{"compound": "Al", "space_group": "#225", "system": "solute Ti atoms", "method": "PBEsol on r2SCAN geometries", "remark": "the same calculation in r2SCAN missed its lab check on differences between solutes", "activation energy for vacancy-mediated diffusion at equilibrium, referenced to the most stable site [eV]": 2.17}
{"compound": "Hf", "space_group": "#194", "system": "solute Re atoms", "method": "optB86b-vdW on r2SCAN geometries", "remark": "the same calculation in r2SCAN missed its lab check on differences between solutes", "activation energy for vacancy-mediated diffusion at equilibrium, referenced to the most stable site [eV]": 3.06}
{"compound": "Ta", "space_group": "#229", "system": "solute Be atoms", "method": "optB86b-vdW on r2SCAN geometries", "remark": "the same calculation in r2SCAN missed its lab check on differences between solutes", "activation energy for vacancy-mediated diffusion at equilibrium, referenced to the most stable site [eV]": 3.61}
{"compound": "Nb", "space_group": "#229", "system": "solute K atoms", "method": "PBEsol on r2SCAN geometries", "remark": "the same calculation in r2SCAN missed its lab check on differences between solutes", "activation energy for vacancy-mediated diffusion at equilibrium, referenced to the most stable site [eV]": 2.76}
{"compound": "Cu", "space_group": "#225", "system": "solute Cd atoms", "method": "RPBE on r2SCAN geometries", "remark": "the same calculation in r2SCAN missed its lab check on differences between solutes", "activation energy for vacancy-mediated diffusion at equilibrium, referenced to the most stable site [eV]": 1.42}
{"compound": "Zr", "space_group": "P63/mmc", "system": "dissolved Sc", "method": "r2SCAN", "remark": "this method missed its lab check on differences between solutes", "activation energy for vacancy-mediated diffusion at equilibrium, referenced to the most stable site [eV]": 3.05}
{"compound": "W", "space_group": "#223", "system": "solute Sb atoms", "method": "RPBE on r2SCAN geometries", "remark": "the same calculation in r2SCAN missed its lab check on differences between solutes", "activation energy for vacancy-mediated diffusion at equilibrium, referenced to the most stable site [eV]": 5.80}
{"compound": "Ir", "space_group": "#225", "system": "solute Rh atoms", "method": "r2SCAN", "remark": "this method missed its lab check on differences between solutes", "activation energy for vacancy-mediated diffusion at equilibrium, referenced to the most stable site [eV]": 4.30}
{"compound": "Os", "space_group": "#194", "system": "solute Cd atoms", "method": "optB86b-vdW on r2SCAN geometries", "remark": "the same calculation in r2SCAN missed its lab check on differences between solutes", "activation energy for vacancy-mediated diffusion at equilibrium, referenced to the most stable site [eV]": 5.77}
{"compound": "Mo", "space_group": "#229", "system": "solute Cd atoms", "method": "optB86b-vdW on r2SCAN geometries", "remark": "the same calculation in r2SCAN missed its lab check on differences between solutes", "activation energy for vacancy-mediated diffusion at equilibrium, referenced to the most stable site [eV]": 3.74}
{"compound": "Ag", "space_group": "#225", "system": "solute Ti atoms", "method": "r2SCAN", "remark": "this method missed its lab check on differences between solutes", "activation energy for vacancy-mediated diffusion at equilibrium, referenced to the most stable site [eV]": 1.55}
{"compound": "Ti", "space_group": "#194", "system": "solute Rh atoms", "method": "RPBE on r2SCAN geometries", "remark": "the same calculation in r2SCAN missed its lab check on differences between solutes; this route is in doubt", "activation energy for vacancy-mediated diffusion at equilibrium, referenced to the most stable site [eV]": 2.53}